{"formula": "Na3PaGe2Te6", "sg": "C2/m", "xc": "r2SCAN+rVV10", "average Bader volume of Na [Å3]": 10.2, "average Bader volume of Pa [Å3]": 22.3, "average Bader volume of Ge [Å3]": 20.1, "average Bader volume of Te [Å3]": 44.4}
{"formula": "Mn14FeCo", "sg": "P4/mmm, tetragonal", "xc": "r²SCAN", "average Bader volume of Mn [Å3]": 13.7, "average Bader volume of Fe [Å3]": 14.2, "average Bader volume of Co [Å3]": 14.5}
{"formula": "CsAs2Te", "sg": "P2_1/m, monoclinic", "xc": "r2SCAN+rVV10", "average Bader volume of Cs [Å3]": 38.9, "average Bader volume of As [Å3]": 26.8, "average Bader volume of Te [Å3]": 51.6}
{"formula": "LiBa4CuO4(CO3)2", "sg": "I-42m, tetragonal", "xc": "r²SCAN", "average Bader volume of Li [Å3]": 3.3, "average Bader volume of Ba [Å3]": 22.9, "average Bader volume of Cu [Å3]": 11.5, "average Bader volume of C [Å3]": 2.9, "average Bader volume of O [Å3]": 14.1}
{"formula": "K2Cu2NpSe4", "sg": "C2/m, monoclinic", "xc": "r2SCAN+rVV10", "average Bader volume of K [Å3]": 21.1, "average Bader volume of Cu [Å3]": 14.1, "average Bader volume of Np [Å3]": 19.9, "average Bader volume of Se [Å3]": 32.4}
{"formula": "Pd8Ge2Bi", "sg": "C2/m", "xc": "r²SCAN", "average Bader volume of Pd [Å3]": 16.5, "average Bader volume of Ge [Å3]": 12.2, "average Bader volume of Bi [Å3]": 20.7}
{"formula": "LaNi3CuZn", "sg": "P2/m, monoclinic", "xc": "r²SCAN", "average Bader volume of La [Å3]": 20.1, "average Bader volume of Ni [Å3]": 13.6, "average Bader volume of Cu [Å3]": 14.1, "average Bader volume of Zn [Å3]": 13.7}
{"formula": "anti-ThCr2Si2-type Ho2BiO2", "xc": "r²SCAN", "average Bader volume of Ho [Å3]": 15.1, "average Bader volume of Bi [Å3]": 43.2, "average Bader volume of O [Å3]": 12.7}
{"formula": "InSn3Te4", "sg": "P4/mmm, tetragonal", "xc": "r2SCAN+rVV10", "average Bader volume of In [Å3]": 24.1, "average Bader volume of Sn [Å3]": 25.5, "average Bader volume of Te [Å3]": 37.3}
{"formula": "KNaZnTe2", "sg": "C2/c, monoclinic", "xc": "r2SCAN+rVV10", "average Bader volume of K [Å3]": 25.3, "average Bader volume of Na [Å3]": 10.5, "average Bader volume of Zn [Å3]": 17.7, "average Bader volume of Te [Å3]": 56.6}
{"formula": "Nb6CS2", "sg": "P2_1/c, monoclinic", "xc": "r²SCAN", "average Bader volume of Nb [Å3]": 15.6, "average Bader volume of C [Å3]": 11.2, "average Bader volume of S [Å3]": 16.6}
{"formula": "Na2IrH5", "sg": "Pnma, orthorhombic", "xc": "r²SCAN", "average Bader volume of Na [Å3]": 9.2, "average Bader volume of Ir [Å3]": 20.8, "average Bader volume of H [Å3]": 8.4}